Simulation summary

At the MACE-MPA-0 (machine-learned potential) level, SnNb2Ba3O9 in P4/mmm, no. 123 (remark: without LO-TO splitting) shows a highest Γ-point phonon frequency of 523 cm^-1.
At the PET-MAD-S 1.6 (machine-learned potential) level, ZnPbS2 in R-3m, no. 166 (remark: without LO-TO splitting) shows a highest Γ-point phonon frequency of 278 cm^-1.